polar orthorhombic HfO₂ (Pca2₁), In_{Hf} center, spin-1/2 center with charge -2 and roughly C1 symmetry | HSE06 (remark: this charge is never the stable one; the electron may be partly the host's own) | integrated spin density summed over all Hf sites: 0.13 electrons | integrated spin density summed over all In sites: 0.43 electrons | integrated spin density summed over all O sites: 0.44 electrons
hexagonal La₂O₃, nearest-neighbor Oᵢ–Hf_{La} pair, 0 charge state, S = 1/2, symmetry close to Cs | HSE06 (remark: this charge is never the stable one) | integrated spin density summed over all Hf sites: 0.00 electrons | integrated spin density summed over all La sites: -0.01 electrons | integrated spin density summed over all O sites: 1.01 electrons
HfSiO4 (I41/amd), Ti on Hf's site, charge +1, spin 1/2, about C1 symmetry | DD-PBE0 on HSE06 geometries | integrated spin density summed over all Hf sites: -0.01 electrons | integrated spin density summed over all O sites: 1.03 electrons | integrated spin density summed over all Si sites: -0.01 electrons | integrated spin density summed over all Ti sites: -0.01 electrons
cubic Y₂O₃ (Ia3̄), nearest-neighbor N_{O}–Hf_{Y} pair, net charge -1, electron spin 1/2, host Y site with 6 bonds to O averaging 2.28 Å, symmetry close to C1 | HSE06 | integrated spin density summed over all Hf sites: 0.00 electrons | integrated spin density summed over all N sites: 0.00 electrons | integrated spin density summed over all O sites: 0.39 electrons | integrated spin density summed over all Y sites: 0.60 electrons